gaseous B(NMe2)2, name: bis(dimethylamido)boron; PBE0-D3(BJ)//ωB97X-D3(BJ) (remark: not checked against measurements); vertical ionization energy: 6.57 eV; adiabatic ionization energy: 5.02 eV
Al₀.₇₅Sc₀.₂₅N (wurtzite), Ga content 16.7% of cation sites, (0001) film, +1% epitaxial strain, one Al₂₈Sc₁₂Ga₈N₄₈ SQS supercell; PBEsol (remark: not checked against measurements); lattice constant a: 3.265 Å; lattice constant c: 4.995 Å